Within r²SCAN, CaNi6Zn6 (Immm) is found to have an imaginary part of the dielectric constant due to interband transitions at 3 eV of 12 and an imaginary part of the dielectric constant due to interband transitions at 5 eV of 5.0. Within r²SCAN, Cr2IrC (P63/mmc) is found to have an imaginary part of the dielectric constant due to interband transitions at 3 eV of 18 and an imaginary part of the dielectric constant due to interband transitions at 5 eV of 9.5. Fe4CoAl (P4/mmm) was studied in r²SCAN, where its imaginary part of the dielectric constant due to interband transitions at 3 eV equals 16 and its imaginary part of the dielectric constant due to interband transitions at 5 eV equals 5.0. Within r²SCAN, Pd3PtB (Imma) is found to have an imaginary part of the dielectric constant due to interband transitions at 0.5 eV of 64, an imaginary part of the dielectric constant due to interband transitions at 0.75 eV of 52, an imaginary part of the dielectric constant due to interband transitions at 1 eV of 42, an imaginary part of the dielectric constant due to interband transitions at 1.25 eV of 33, an imaginary part of the dielectric constant due to interband transitions at 1.5 eV of 24 and an imaginary part of the dielectric constant due to interband transitions at 2 eV of 16. YGe2 (Cmcm) was studied in r²SCAN, where its imaginary part of the dielectric constant due to interband transitions at 3 eV equals 11 and its imaginary part of the dielectric constant due to interband transitions at 5 eV equals 11. Within r²SCAN, TiVC2 (R-3m) is found to have an imaginary part of the dielectric constant due to interband transitions at 0.5 eV of 46, an imaginary part of the dielectric constant due to interband transitions at 0.75 eV of 20, an imaginary part of the dielectric constant due to interband transitions at 1 eV of 12, an imaginary part of the dielectric constant due to interband transitions at 1.25 eV of 12, an imaginary part of the dielectric constant due to interband transitions at 1.5 eV of 13 and an imaginary part of the dielectric constant due to interband transitions at 2 eV of 15. Y6InP2Se3 (C2/m) was studied in r²SCAN, where its imaginary part of the dielectric constant due to interband transitions at 3 eV equals 7.2 and its imaginary part of the dielectric constant due to interband transitions at 5 eV equals 7.1. LaNiRhSnP (P4/nmm) was studied in r²SCAN, where its imaginary part of the dielectric constant due to interband transitions at 0.5 eV equals 25, its imaginary part of the dielectric constant due to interband transitions at 0.75 eV equals 21, its imaginary part of the dielectric constant due to interband transitions at 1 eV equals 24, its imaginary part of the dielectric constant due to interband transitions at 1.25 eV equals 25, its imaginary part of the dielectric constant due to interband transitions at 1.5 eV equals 23 and its imaginary part of the dielectric constant due to interband transitions at 2 eV equals 19.